GdIn10GaGe6Te36 (P1)
functional: r²SCAN+rVV10
average volume per atom: 38 Å³ per atom

triclinic BCa₃O₃₂V₁₂ (#1)
functional: HSE06
average volume per atom: 14 Å³ per atom

(10-14)-oriented rhombohedral In₇Lu₂₇N₃₅Zr surface (#146)
functional: r²SCAN
surface energy: 1.8 J/m2

rhombohedral Na₃O₁₂S₃V (#148)
functional: r²SCAN
mean specific surface energy of the Wulff polyhedron: 0.37 J/m2
Wulff area fraction of the main facet family: 67 %
equilibrium crystal shape (ECS) flatness: 1
elongation of the crystal's equilibrium form: 2.04
5 nm particle formation energy: -1.870 eV per atom

hexagonal Al₆InSb₇ (#173)
functional: r²SCAN+rVV10
crystallographic density Dx: 4.49 g/cm^3
decomposition energy (negative if stable): 8 meV per atom
atomisation energy per atom: 3.42 eV per atom

βII-Li₃O₄V, neutral O vacancy (Vac_O)
functional: r²SCAN
change in net spin moment caused by a single vacancy: 0.00 μ_B

trigonal Cl₁₄CsNi₁₄Si₁₄Y₁₄Zr₇ (#147)
functional: r²SCAN+rVV10
formation energy: -1.4 eV per atom

tetragonal Mn₆N₇Ti₂ (#123)
functional: r²SCAN
maximum on-site magnetic moment: 3.32 μ_B
μ_0M_s: 0.56 T
Fermi-level spin polarization magnitude: 9 %
energy of the lowest non-ferromagnetic order relative to the ferromagnetic state: -111 meV per magnetic atom

trigonal HfN₉Sc₂Zr₆ (#162)
functional: r²SCAN
formation energy: -2.0 eV per atom

rhombohedral Au₇C₄Ta₆ (#166)
functional: r²SCAN
modulus of rigidity (G): 75 GPa
elastic modulus: 200 GPa

Mn11As2O16 (C2/m)
functional: r²SCAN+U
maximum on-site magnetic moment: 4.25 μ_B
μ_0M_s: 0.17 T
energy of the lowest non-ferromagnetic order relative to the ferromagnetic state: -56 meV per magnetic atom

orthorhombic MgO₆Ta₂ (#60)
functional: NEVPT2
Ni²⁺ ³A_2 → ³T_2 transition energy: 0.91 eV
Ni²⁺ ³T_1(F) absorption band energy: 1.58 eV
Ni²⁺ ³T_1(P) band position: 3.21 eV

Er2Pt9Ga3 (Cmcm)
functional: r²SCAN
crystallographic density Dx: 16.51 g/cm^3
decomposition energy (negative if stable): 12 meV per atom
density of states at the Fermi level: 0.32 per eV per atom

trigonal N₂PtZr₂ (#164)
functional: r²SCAN
B0: 174 GPa

(012)-oriented orthorhombic NbPd₃ surface (#59)
functional: r²SCAN
work function Φ: 4.7 eV

Gd2W4O15 (P21/c), (111) surface
functional: r²SCAN
surface energy: 0.6 J/m2

rhombohedral Al₃₁As₃₁PoZn (#160)
functional: PBEsol
theoretical electronic band gap: 1.1 eV

Nb2Se (P4/nmm)
functional: r²SCAN
magnetization M: 0.0 μB/atom

cubic FeNiSb (#216)
functional: r²SCAN
crystallographic density Dx: 7.95 g/cm^3
decomposition energy (negative if stable): 107 meV per atom
atomisation energy per atom: 4.02 eV per atom
density of states at the Fermi level: 0.10 per eV per atom

rhombohedral CuIn₂₆MoP₂₆ (#160)
functional: r²SCAN+rVV10
formation energy: -0.3 eV per atom

tetragonal GeMn₂S₄ (#82)
functional: r²SCAN
maximum on-site magnetic moment: 4.13 μ_B
μ_0M_s: 0.00 T
energy of the lowest non-ferromagnetic order relative to the ferromagnetic state: -119 meV per magnetic atom
experiment: GeMn2S4 (orthorhombic, Pnma): ordered moment = 4.7 μB (for Mn, 4.2 K)

cubic K₂O₃Sn₂ (#199)
functional: evGW0 from r²SCAN
minimum vertical QP gap in eigenvalue-only self-consistent GW with fixed W (evGW0): 2.66 eV

La2Se3 (I-42d)
functional: r²SCAN+rVV10
magnetization M: 0.0 μB/atom

(8-3-52)-oriented rhombohedral Ru₇TaTi₆ surface (#148)
functional: r²SCAN
surface energy: 2.9 J/m2